First-principles data

Crystal; Symmetry; System; Method; Remark; Result
amorphous In-Zn oxide (In:Zn = 1:2); -; "O atom (bonded to 1 In and 3 Zn; 4.00 Å from the defect) at interstitial H (charge +1; as a hydroxyl; nearest metals Zn at 2.3 Å, Zn at 2.4 Å, Zn at 2.5 Å, In at 2.6 Å and Zn at 2.7 Å)"; LAK on r2SCAN geometries; "such values missed their lab check; a learned potential made the glass; includes a lasting rearrangement of the glass"; oxygen-17 quadrupolar coupling C_Q 0.65 MHz
4H-carborundum; P63mc; fluorine–aluminum complex (F_{C}–Al_{Si}), 4H polytype, charge +1, spin 1/2, on the hexagonal site of Si and the quasi-cubic site of C, about Cs symmetry, nucleus: Al with 3 C at 1.93 to 1.95 Å and 1 F at 1.95 Å, part of the defect, 3.43 Å from the atom with the most spin; DFT-HSE06; "this charge is never the stable one; the isotropic part lacks core polarization"; "smallest-magnitude principal value of the ²⁷Al hyperfine tensor 3.38 MHz; aluminum-27 A-tensor principal value ranked second by magnitude 3.68 MHz; ²⁷Al principal hyperfine constant A_ii (largest in magnitude) 12.9 MHz"